{"compound": "near-interface Si dangling bond with three O neighbours in SiO2/Si(001) (model 4)", "system": "3.8 Å into the amorphous SiO2 from interface 1, total charge 0, reaction: Si• + H2 → Si-H + H", "method": "HISS", "remark": "one path at one site in one model; the same calculation in HSE06 missed its lab check", "initial-state energy relative to the isolated neutral dangling bond and gas-phase H2 [eV]": 0.14, "apparent reaction barrier measured from the isolated neutral dangling bond and gaseous H2 [eV]": 0.55, "energy of the reaction-path end point relative to the neutral dangling bond and H2 at infinite separation [eV]": 0.30, "energy of the separated products relative to the separated reactants [eV]": 0.19}
{"compound": "pristine TiN(100)", "system": "reaction [C2H3O2]* + Mo(MeCp)(CO)2(NO) → [C2H3O2]Mo(MeCp)(CO)(NO)* + CO (Mo(MeCp)(CO)2(NO) = dicarbonyl(methylcyclopentadienyl)(nitrosyl)molybdenum) at a full inhibitor layer of acetic acid (bound by AcOH → C2H3O2* + ½ H2; 5.6 per nm²), A = 1.78 nm², P = 10 Pa", "method": "transition-state theory on rev-vdW-DF2//r²SCAN+rVV10", "remark": "not checked against measurements; a higher saddle may lie on the way; an unconfirmed saddle; its electronic state is in doubt; other bonds change too; with estimated vibrations", "Arrhenius Ea of the reaction from the adsorbed state at 250 °C [eV]": 2.32, "base-10 logarithm of the unimolecular rate constant from the adsorbed state in s⁻¹ at 250 °C": -11.9}
{"compound": "gas-phase reaction MoOCl4 + cyclo[OSiH2OSiH2OSiH2] → MoO(OSiH2OSiH2OSiH2Cl)Cl3", "system": "second reactant: a molecular model of a siloxane ring of three Si; surface modeled: silica", "method": "ωB97X-D3(BJ)", "remark": "the new group bends back onto the metal, which a surface may not allow", "d(Mo–Cl) of the broken bond in the product [Å]": 5.32, "Mo-Cl Mayer BO (cleaved bond, product)": 0.00, "new Mo–O bond length in the product [Å]": 1.83, "Mo–O Mayer bond order in the product (new bond)": 1.02, "new Si–Cl bond length in the product [Å]": 2.05, "Si–Cl Mayer bond order in the product (new bond)": 1.14}
{"compound": "NiAs-type VP", "space_group": "P63/mmc", "method": "optB88-vdW//rev-vdW-DF2", "remark": "not checked against measurements", "formation free energy at 200 °C with harmonic phonons, referenced to solid V and black phosphorus [eV per atom]": -0.772, "formation free energy at 300 °C with harmonic phonons, referenced to solid V and black phosphorus [eV per atom]": -0.763, "formation free energy at 400 °C with harmonic phonons, referenced to solid V and black phosphorus [eV per atom]": -0.755}
{"compound": "In-Ga-Zn oxide (amorphous, 4:1:1 metal atomic ratio)", "system": "In atom (bonded to 5 O; 3.68 Å from the defect) at an O vacancy holding one H (charge -1; as H on metal; the missing O was bonded to 3 In and 1 Ga; nearest metals In at 2.2 Å, In at 2.2 Å, Ga at 2.6 Å, In at 2.9 Å and In at 3.0 Å)", "method": "LAK on r²SCAN geometries", "remark": "such values missed their lab check, which had only other elements; a learned potential made the glass; metals trap two of the electrons, and in HSE06 such forms are almost never as stable as charge +1; includes a lasting rearrangement of the glass", "¹¹⁵In NQCC (C_Q) [MHz]": 282}
{"compound": "the aqueous cleavage of the Zr-N bond of Zr(OH)3-NH2 (a cluster model of the oxidised surface of a nitride of Zr) by acid hydrolysis with H3O⁺", "system": "3 further explicit waters, etchant at 1 mol/L, hydrolysis", "method": "PBE0-D3(BJ)/SMD//B3LYP-D4", "remark": "this method missed its lab check; the metal has fewer neighbors than in many solids, so may react far more easily than its film; the metal may hold too few waters; ωB97M-V's barriers on metals are below measured ones", "Gibbs free energy barrier at 25 °C (largest rise from the reactants or any preceding minimum) [kJ mol⁻¹]": 49.2, "log10 of the Eyring rate constant per bond (s⁻¹) at 25 °C and 1 M etchant": 4.2}
{"compound": "dissociative (e,2e) reaction of gas-phase ReO(OH) leading to neutral Re(OH) and the O⁺ ion", "method": "r²SCAN-D4//ωB97X-D3(BJ)", "remark": "not checked against measurements", "thermochemical threshold Eth(0 K) [eV]": 20.83}
{"compound": "In-Ga-Zn oxide (amorphous, 2:1:1 metal atomic ratio)", "system": "In atom (bonded to 5 O and 1 H; to 6 O without the defect; 2.07 Å from the defect) at an O vacancy holding two H (charge +2; as one H on metal and a hydroxyl; the missing O was bonded to 2 In and 2 Zn; nearest metals Zn at 1.9 Å, In at 2.2 Å, In at 2.2 Å, Zn at 2.6 Å and Zn at 3.5 Å)", "method": "HSE06 on r²SCAN geometries", "remark": "such values missed their lab check, which had only other elements; a learned potential made the glass", "¹¹⁵In NQCC (C_Q) [MHz]": -261}
{"compound": "O-precovered Mo(110) (10.7 O per nm²) with adsorbed C2H2", "system": "1.12 nm² surface supercell", "method": "rev-vdW-DF2", "remark": "this method missed its lab check on clean surfaces; the layer has a lower arrangement that the search missed", "binding energy to the surface (negative if bound) [eV]": -3.47, "change in adsorbate binding energy from the clean surface (positive = weakened, negative = strengthened) [eV]": 0.66}
{"compound": "In-doped tetragonal (P42/nmc) Hf0.5Zr0.5O2 with In on 12.5% of cation sites and compensating vacancies on 3.12% of O sites", "system": "zero pressure, one Hf14Zr14In4O62 SQS", "method": "r²SCAN+rVV10", "remark": "not checked against measurements; the cell is held, and may deform if free", "average high-frequency dielectric constant ε∞": 4.86}
{"compound": "In-Ga-Zn oxide (amorphous, 1:1:2 metal atomic ratio)", "system": "O atom (bonded to 2 Ga and 1 Zn at 1.84 to 1.95 Å), defect-free quenched configuration #2", "method": "r2SCAN", "remark": "such values missed their lab check; a learned potential made the glass", "nuclear quadrupole coupling constant C_Q of ¹⁷O [MHz]": 4.94, "ηQ": 0.24}
{"compound": "the reaction CH3NH2* → CH3NH* + H* on Al-terminated RuAl(100)", "method": "RPBE//rev-vdW-DF2", "transition-state energy relative to the gas-phase reactant [eV]": 0.49}
{"compound": "3C-SiC crystal (F-43m) with 1.5×10²¹ antimony atoms per cubic centimeter incorporated on 3.12% of its carbon sites", "system": "periodic neutral impurities, r2SCAN lattice of the undoped host, spin-orbit coupling neglected", "method": "LAK on r²SCAN geometries", "remark": "not checked against measurements", "number of conduction-band electrons per donor": 1}
{"compound": "amorphous HfO2 surface bearing 6.7 OH groups per nm²", "system": "reaction Ti(NMe2)4 → Ti(NMe2)3* + NMe2* (Ti(NMe2)4 = tetrakis(dimethylamido)titanium), A = 1.19 nm², P = 10 Pa", "method": "transition-state theory on HSE06-D3(BJ)//r²SCAN+rVV10", "remark": "r2SCAN+rVV10 missed its lab check on sticking probabilities; a lower path may exist; includes a rearrangement of the surface; one patch of a glass that a learned potential made; the product can fall back, so it assumes a further step that takes 1 s; with estimated vibrations", "log10(net TOF / s⁻¹) at 150 °C, without competing reactions": -10.6, "log10(net TOF / s⁻¹) at 250 °C, without competing reactions": -11.7, "log10(net TOF / s⁻¹) at 350 °C, without competing reactions": -12.9, "log10(net TOF / s⁻¹) at 450 °C, without competing reactions": -13.7}
{"compound": "Al-terminated θ-CuAl2(110) under a thin melt-quenched Si3N4 layer", "system": "layer of 47 atoms per nm², mean of 2 samples, cut with its top layer 1.35 Å above the next (Al) layer, termination variant 1, 163 Å² surface cell", "method": "r2SCAN", "remark": "a learned potential made the layer", "mean Al-N bond length between added atoms and substrate [Å]": 1.95, "mean Al-Si bond length between added atoms and substrate [Å]": 2.63}
{"compound": "bimolecular gas-phase abstraction step H + TaI5 → TaI4 + HI", "method": "ωB97M-V//ωB97X-D3(BJ)", "remark": "this method missed its lab check on transition metals' reaction enthalpies; strong spin-orbit coupling is left out", "ΔHr(T = 298 K) [kJ mol⁻¹]": -139.6, "reaction Gibbs free energy (T = 100 °C, p = 1 bar) [kJ mol⁻¹]": -162.0, "reaction Gibbs free energy (T = 200 °C, p = 1 bar) [kJ mol⁻¹]": -167.9, "reaction Gibbs free energy (T = 300 °C, p = 1 bar) [kJ mol⁻¹]": -173.5, "reaction Gibbs free energy (T = 400 °C, p = 1 bar) [kJ mol⁻¹]": -178.9}